DFT results

triclinic ordered Ga0.5Al0.5As0.375Sb0.625 [P1, #1], neutral point defect As_Al (site 1 of 4), 32-atom cell, from the pure elements
functional: PW91
remark: doubtful: it includes the strain energy of another functional's geometry
E_f: 1.57 eV

majindeite (Mg2Mo3O8), neutral point defect V_O (next to 1 Mg and 2 Mo), 26-atom cell, from the pure elements
functional: LDA
remark: doubtful: it includes the strain energy of another functional's geometry
E_f: 5.54 eV

rhombohedral CoCuSi4 [R-3m, #166], neutral point defect Co_i, 24-atom cell, from the pure elements
functional: PET-OMat-S (machine-learned potential)
E_f: -0.56 eV

cubic Ca6BiSiN2 [Fm-3m, #225], neutral point defect Bi_Si, 40-atom cell, from the pure elements
functional: SevenNet-0 (machine-learned potential)
E_f: -1.53 eV

monoclinic ordered Ga0.5Al0.5 [Pm, #6], neutral point defect V_Al (next to 8 Al and 4 Ga), 32-atom cell, Ga-rich
functional: r2SCAN
E_f: 0.45 eV

CdHgSe2 [P-4m2], neutral Hg-on-Cd antisite, 32-atom cell, from the pure elements
functional: PBEsol
E_f: 0.66 eV

hexagonal ordered WS0.5Se1.5 [P-6m2, #187], neutral point defect Se_S, 36-atom cell, from the pure elements
functional: LDA
remark: doubtful: it includes the strain energy of another functional's geometry
E_f: 0.70 eV

monoclinic ordered In0.8Ga0.2P0.8As0.2 [Cm, #8], neutral point defect As_P (site 3 of 4), 30-atom cell, from the pure elements
functional: LAK
remark: doubtful: it includes the strain energy of another functional's geometry
E_f: -0.06 eV

tetragonal V2MnFe [P4/mmm, #123], neutral point defect Fe_V, 32-atom cell, from the pure elements
functional: PBEsol
E_f: 0.45 eV

monoclinic W6MoN7 [Cm, #8], neutral point defect V_W (site 3 of 6), 42-atom cell, from the pure elements
functional: r2SCAN
remark: doubtful: it includes the strain energy of another functional's geometry
E_f: -3.11 eV

monoclinic Co3Al8 [C2/m, #12], neutral point defect V_Al (site 4 of 4), 33-atom cell, Co-rich
functional: PBE
remark: doubtful: it includes the strain energy of another functional's geometry
E_f: -0.38 eV

hexagonal NbW2MoS8 [P-6m2, #187], neutral point defect V_S (site 3 of 4), 36-atom cell, from the pure elements
functional: PBE+D3(BJ)
E_f: 3.62 eV

MgZnO2 [C2/m], neutral Zn vacancy (site 1 of 2), 24-atom cell, from the pure elements
functional: PBEsol
E_f: 4.46 eV

orthorhombic Ti3MoAl8 [Imm2, #44], neutral point defect V_Al (site 6 of 8), 24-atom cell, from the pure elements
functional: MACE-MPA-0 (machine-learned potential)
E_f: 1.73 eV

rhombohedral Ga4Al3As7 [R3m, #160], neutral point defect V_As (site 6 of 7), 56-atom cell, from the pure elements
functional: LDA
remark: doubtful: it includes the strain energy of another functional's geometry
E_f: 3.98 eV

trigonal Zr3Ta3Al2C4 [P-3m1, #164], neutral point defect V_Ta (6-fold site), 36-atom cell, from the pure elements
functional: PBEsol
E_f: 7.58 eV

BiIr2NbS8, neutral point defect V_S (site 5 of 8) in a sheet, 36-atom cell, from the pure elements
functional: r2SCAN
E_f: 0.93 eV

W2C [Pbcn], neutral C vacancy, 24-atom cell, W-rich
functional: r2SCAN
remark: doubtful: it includes the strain energy of another functional's geometry
E_f: 0.34 eV

GeSiO4 [Cmmm], neutral F interstitial, 24-atom cell, from the pure elements
functional: SevenNet-0 (machine-learned potential)
E_f: 2.84 eV

TiTa2N3 [I4/mmm], neutral Ti-on-Ta antisite, 30-atom cell, from the pure elements
functional: WC
remark: doubtful: it includes the strain energy of another functional's geometry
E_f: -2.02 eV

monoclinic GeTi3O8 [C2/m, #12], neutral point defect V_Ge, 48-atom cell, from the pure elements
functional: r2SCAN+D3(BJ)
E_f: 11.68 eV

Sr2MgH6 [P-3m1], neutral Sr vacancy, 27-atom cell, from the pure elements
functional: PBEsol
E_f: 5.76 eV

trigonal Mg3H4O5 [P-3m1, #164], neutral point defect V_H (site 1 of 2), 48-atom cell, from the pure elements
functional: MACE-MPA-0+D3(BJ) (machine-learned potential)
E_f: 2.19 eV

InGa2AlO6 [R3], neutral Al-on-Ga antisite (site 1 of 2), 40-atom cell, from the pure elements
functional: LDA
remark: doubtful: it includes the strain energy of another functional's geometry
E_f: -2.76 eV

Ba5SrO6 [C2/m], neutral O vacancy (next to 4 Ba and 2 Sr), 24-atom cell, from the pure elements
functional: MACE-MPA-0 (machine-learned potential)
E_f: 5.26 eV

Hf2ZrCN2 [Imm2], neutral C vacancy, 30-atom cell, from the pure elements
functional: PET-MAD-S 1.6 (machine-learned potential)
E_f: 2.06 eV

Y2Sc2InN5 [Cm], neutral In-on-Sc antisite (site 1 of 2), 30-atom cell, from the pure elements
functional: PET-MAD-S 1.6 (machine-learned potential)
E_f: 4.29 eV

monoclinic CaMgC4 [Cm, #8], neutral point defect V_C (site 4 of 4), 24-atom cell, from the pure elements
functional: PBE
E_f: 2.74 eV

4H-silicon carbide [P6_3mc, #186], neutral point defect Si_C (site 1 of 2), 32-atom cell, C-rich
functional: LAK
remark: doubtful: it includes the strain energy of another functional's geometry
E_f: 5.99 eV

orthorhombic ordered In0.75Ga0.25P0.25Sb0.75 [Pmm2, #25], neutral point defect V_Ga, 32-atom cell, from the pure elements
functional: MACE-MPA-0 (machine-learned potential)
E_f: 1.16 eV

SnGe7 [I-42m], neutral Ge vacancy (site 3 of 3), 32-atom cell, Sn-rich
functional: PBE
E_f: 2.19 eV

orthorhombic Ge2Si [Imma, #74], neutral point defect Ge_Si, 30-atom cell, Ge-rich
functional: PBE
remark: doubtful: it includes the strain energy of another functional's geometry
E_f: 0.12 eV